First-principles data

Q: What does r2SCAN meta-GGA give for ZnTi2HfN in P4/mmm?
A: The interband ε2 (0.5 eV) is 30, the interband ε2 (0.75 eV) is 22, the interband ε2 (1 eV) is 21, the interband ε2 (1.25 eV) is 21, the interband ε2 (1.5 eV) is 22 and the interband ε2 (2 eV) is 21.

Task: estimate the r2SCAN meta-GGA result for Sn3CuBa in I4mm.
Answer: interband ε2 (0.5 eV) 42, interband ε2 (0.75 eV) 52, interband ε2 (1 eV) 27, interband ε2 (1.25 eV) 23, interband ε2 (1.5 eV) 26 and interband ε2 (2 eV) 22